Formula & Method & Remark & Substitution energy (S taken from gaseous H2S minus H2, Si returned to solid Si) [eV] \\
\hline
single S_Si defect in the first atomic layer of Ti$_{5}$Si$_{3}$(0001) (Si/Ti termination) & BEEF-vdW on rescaled rev-vdW-DF2 geometries & the same calculation in rev-vdW-DF2 missed its lab check on pure metals & -2.04 \\